Simulation summary

wurtzite GaN (P63mc), Mn on Ga's site next to a vacancy of N, charge +3, spin 2, about Cs symmetry, nucleus: Ga with 4 N at 1.94 to 1.97 Å, 3.34 Å from the atom with the most spin by DD-PBE0 on HSE06 geometries (remark: the isotropic part lacks core polarization) => gallium-69 contact hyperfine constant 19.6 MHz, ⁶⁹Ga anisotropic hyperfine parameter b (A∥ = a + 2b) 1.15 MHz
β-Ga2O3 (C2/m), Ag on Ga's site, charge 0, spin 1, on the Ga site with 6 O at a mean 2.00 Å, about Cs symmetry, nucleus: Ga with 4 O at 1.83 to 1.86 Å, 3.36 Å from the atom with the most spin, mean of 2 alike by r²SCAN on HSE06 geometries (remark: the isotropic part lacks core polarization; in a test radical the isotropic part was over 25% off the all-electron value) => gallium-69 contact hyperfine constant -10.6 MHz, ⁶⁹Ga anisotropic hyperfine parameter b (A∥ = a + 2b) 1.13 MHz
GaAs, Sn_{Ga}–N_{As}, charge 0, spin 1/2, about C3v symmetry, nucleus: Ga with 4 As at 2.46 Å, 10.39 Å from the atom with the most spin, mean of 3 alike by PBEsol on HSE06 geometries (remark: a mean over unlike nuclei or directions; the isotropic part lacks core polarization) => gallium-69 contact hyperfine constant 49.1 MHz, ⁶⁹Ga anisotropic hyperfine parameter b (A∥ = a + 2b) 1.11 MHz
GaP, v_{Ga}–O_{P}, charge -1, spin 1/2, about C1 symmetry, nucleus: Ga with 4 P at 2.33 to 2.38 Å, 2.33 Å from the atom with the most spin by DD-PBE0 on HSE06 geometries (remark: the isotropic part lacks core polarization) => gallium-69 contact hyperfine constant -30.0 MHz, ⁶⁹Ga anisotropic hyperfine parameter b (A∥ = a + 2b) 1.95 MHz
InGaZnO4 (P2/m, no. 10), Re_{Ga}, Ga and Zn ordered in rows, charge +2, spin 1, about Cs symmetry, nucleus: Ga with 4 O at 1.85 to 1.91 Å, 3.26 Å from the atom with the most spin by PBEsol on HSE06 geometries (remark: the isotropic part lacks core polarization) => gallium-69 contact hyperfine constant 74.7 MHz, ⁶⁹Ga anisotropic hyperfine parameter b (A∥ = a + 2b) 1.96 MHz
monoclinic ZrO2 (P21/c), Ga on Zr's site next to interstitial F, charge -1, spin 1/2, about C1 symmetry, nucleus: Ga with 4 O at 1.90 to 1.97 Å, part of the defect, 3.56 Å from the atom with the most spin by DD-PBE0 on HSE06 geometries (remark: this charge is never the stable one; the isotropic part lacks core polarization) => gallium-69 contact hyperfine constant -0.71 MHz, ⁶⁹Ga anisotropic hyperfine parameter b (A∥ = a + 2b) 0.28 MHz